{"compound": "orthorhombic barium dititanate", "space_group": "#62", "system": "uniaxial strain ∥ [010]: +1.6%, transverse dimensions constant", "method": "r2SCAN meta-GGA", "electron effective mass m* [mₑ]": 2.31}
{"compound": "tetragonal In3N7Sc4", "space_group": "#139", "system": "at 12 GPa", "method": "DFT (PBEsol)", "remark": "doubtful: the gap is so narrow that the bands may be inverted", "electron effective mass m* [mₑ]": 0.26}
{"compound": "ZnY2SiN4", "space_group": "I-42m", "method": "MS0", "electron effective mass m* [mₑ]": 0.26}
{"compound": "triclinic C20H46N2O2Zn2", "space_group": "#2", "method": "DFT-LDA", "electron effective mass m* [mₑ]": 1.16}
{"compound": "rhombohedral La2S2Se", "space_group": "#166", "method": "rMS-RPBEl", "remark": "doubtful", "electron effective mass m* [mₑ]": 1.46}
{"compound": "hexagonal RbTe", "space_group": "#189", "system": "at 2 GPa", "method": "DFT (PBEsol)", "remark": "doubtful: the gap is so narrow that the bands may be inverted", "electron effective mass m* [mₑ]": 0.17}
{"compound": "rhombohedral Cl6NiZn", "space_group": "#148", "method": "r2SCAN meta-GGA", "electron effective mass m* [mₑ]": 1.26}
{"compound": "monoclinic zirconia", "space_group": "#14", "system": "+4.5% shear, axes [010] and [100]", "method": "DFT-LDA", "remark": "doubtful: the k-points may have missed a band edge, or a crossing of bands", "electron effective mass m* [mₑ]": 1.87}